[r2SCAN+rVV10 on rescaled r2SCAN geometries] titanium silicide TiSi2 (space group Fddd), I at a vacancy trap on the Ti sublattice (remark: not checked against measurements; the small cell strains the interstitial, raising its energy): log10 of the vacancy concentration per host atom required to trap 50% of the I at 100 °C = -34.6, log10 of the vacancy concentration per host atom required to trap 50% of the I at 400 °C = -19.5, log10 of the vacancy concentration per host atom required to trap 50% of the I at 800 °C = -12.6